Task: estimate the r2SCAN+U result for CuAtO4H in Pnma, No. 62.
Answer: EFG Vzz (H) 3.19 ×10²¹ V/m², electric field gradient asymmetry η at the hydrogen nucleus 0.03, absolute value of eQV_zz/h at the hydrogen nucleus 0.220 MHz and highest H NQR frequency 0.167 MHz